hydroxylated m-HfO2(-111) with terminal and bridging OH coverages of 2.3 and 2.3 nm⁻², N atom (in C6H18N3Zr; bonded to 2 C and Zr) of reacted Zr(NMe2)4 (split into C6H18N3Zr (on Hf and O) and C2H7N (with H from the slab, with no bond to the surface)), surface coverage 0.76 nm⁻²; r2SCAN+rVV10 (remark: other products may be lower); minimum bond distance r_min(N–C) 1.44 Å; longest N–C bond 1.45 Å; bond length d(N-Zr) 2.07 Å; height h above the top non-H atom of the adsorbate-free slab 2.9 Å
Ru5 cluster adsorbed on the clean (-111) surface of monoclinic ZrO2, most stable three-dimensional or standing geometry; r2SCAN+rVV10; minimum intra-cluster Ru-Ru bond length 2.26 Å; nearest-neighbor distance to a surface O atom 1.99 Å; net atomic charge summed over the cluster, Bader method 0.37 e; Σm_Hirshfeld over the cluster atoms (spin only) 4.0 Bohr magnetons; E_adh, frozen free-cluster reference (positive = bound) 7.22 eV
amorphous In-Ga-Zn-O (In:Ga:Zn = 2:1:3), In atom (with a share of the trapped electrons; neighbours O at 2.15, 2.31, 2.35 and 2.40 Å; nearest metal Zn at 2.76 Å; 4.5 Å from the defect) at interstitial H (charge -1; as a hydroxyl; nearest metals Zn at 2.4 Å, Zn at 2.6 Å, In at 2.7 Å, In at 2.7 Å and Zn at 2.8 Å); DFT-r2SCAN (remark: a learned potential made the glass; it may ionize in a larger cell; metals trap two of the electrons, and in HSE06 such forms are almost never as stable as charge +1; includes a lasting rearrangement of the glass); additional s electron count in the atom's sphere compared with its defect-free value 0.21
surface vacancy on hcp Ru(10-12), in a larger cell of 128 sites, ideal cut, lowest-energy termination; DFT-r2SCAN (remark: this method missed its lab check on pure metals' adatoms; uses lower magnetic states in which it wasn't relaxed; may include the magnetism of the slab's underside); migration barrier along [010] 1.14 eV; migration energy barrier transverse to [010] 2.32 eV
H-free a-SiO_xC_y with 9 at.% C (cell composition Si42C10O64), one N2 molecule, at one cell's limiting aperture, a ring window of 10 Si, 1 C and 9 O atoms, centered 2.35 Å from the closest atom of the undeformed glass, nearest contact N–O 2.56 Å; r2SCAN+rVV10 (remark: not checked against measurements; the glass is a bond-switching model; for the intact gas, which may also react with the glass); activation energy for permeation, from the gas phase to the top of the easiest path through the glass 0.61 eV; bottleneck energy of the easiest diffusion path through the glass, relative to the most stable site 0.92 eV; ZPE correction to the permeation barrier 0.05 eV
orthorhombic AlPtY (Pnma), after r2SCAN structural relaxation, unit cell with b < a < c; DFT-HSE06; average carrier speed at the Fermi level 5.85 ×10⁵ m/s
cubic AlIr (Pm-3m), self-supporting film (orientation (110), thickness 0.64 nm), 3-atomic-layer slab, ordered Cl adsorption on the top side at a coverage of 7.9 × 10¹⁴ atoms/cm²; DFT-r2SCAN; density of states at the Fermi energy per conductor atom 0.479 states/(eV atom)
gas-phase dissociative ionization e⁻ + IrMeF3 → IrMeF2⁺ + F + 2 e⁻; PBE0-D3(BJ)//ωB97X-D3(BJ) (remark: not checked against measurements; a ground state's spin is unsure); thermochemical onset at 0 K 12.48 eV
one ruthenium atom on an unsupported, defect-free monolayer of 1T-TiS2, adsorption site, 48-atom periodic sheet; r2SCAN+rVV10; electron work function at the surface on the atom's side 5.50 eV
α-germanium, complex formed by a substitutional B impurity and interstitial O, experimental lattice constants, q = -1; DFT-r2SCAN; net Bader charge of one germanium atom located 2.3 Å from the centre of the defect 0.12 e; net Bader charge of one germanium atom located 2.4 Å from the centre of the defect 0.56 e; average partial charge from Bader analysis of 2 germanium atoms 2.5 Å away from the defect center 0.07 e; average partial charge from Bader analysis of 4 germanium atoms 3.7 Å away from the defect center -0.01 e; net Bader charge of one germanium atom located 3.9 Å from the centre of the defect -0.03 e; average partial charge from Bader analysis of 2 germanium atoms 4.2 Å away from the defect center 0.01 e
fluorite-type In2Au, (111)-oriented single crystal, current direction [10-1], completely diffuse boundary scattering at the surfaces; r2SCAN + a Boltzmann size-effect model (remark: not checked against measurements; its bulk resistivity comes from a calculation that missed its lab check); square-wire resistivity at 295 K and 5 nm linewidth 31.9 uOhm cm; square-wire resistivity at 295 K and 10 nm linewidth 19.6 uOhm cm; square-wire resistivity at 295 K and 20 nm linewidth 13.4 uOhm cm
oxygen vacancy near the interface of silicon (001) with Si4O5N2, 4.7 Å from interface 1 in a-Si4O5N2, coordinated by 2 Si; DFT-HSE06 (remark: one site in one model; shallow levels aren't counted; the defect moves or rebonds away from this site; probably a metastable form); thermodynamically stable charge state with the Fermi level at the Si valence band maximum 2 e
second transition state in the aqueous cleavage of the Si-Si bond of SiH2-SiH2 in the ring SiH2(SiH2)3 (a cluster model of amorphous silicon) by F⁻, 3 further explicit waters, etchant at 1 mol/L, associative path; at this point: Si-Si breaks; B3LYP-D4/C-PCM; Si–Si distance to the leaving group 2.851 Å; absolute value of the imaginary frequency 107 cm^-1
orthorhombic iridium monosilicide (IrSi) (Pnma), O_i diffusion, direction of maximum diffusivity [010], in O2 at 1 bar, extrapolated from infinite dilution, compound phases not considered; r2SCAN+rVV10 + harmonic transition-state theory on rescaled r2SCAN geometries and vibrations (remark: not checked against measurements; one hop wasn't confirmed by a DFT saddle, so a barrier may be higher); log10 P (permeability in atoms/m/s, T = 100 °C) 12.3; log10 P (permeability in atoms/m/s, T = 400 °C) 14.5; log10 P (permeability in atoms/m/s, T = 800 °C) 15.6
3C-silicon carbide, Zn replacing Si, Δμi = 0 for all elements, relative to the elemental phases; r2SCAN with HSE06 band edges (remark: not checked against measurements); defect formation energy at mid-gap 4.57 eV; favored charge state for the Fermi level at the gap center -1 e
perovskite SrTiO3 with 3 Sr replaced by Ba in a supercell of 4 formula units, lowest arrangement found, (110) film at -2% biaxial strain, space group Pmm2; r2SCAN+rVV10 (remark: not checked against measurements; for one orientation of the dopants); normalized projection of the VBM onto O atoms 0.99; titanium character of the conduction-band-edge states 0.93; oxygen character of the conduction-band-edge states 0.05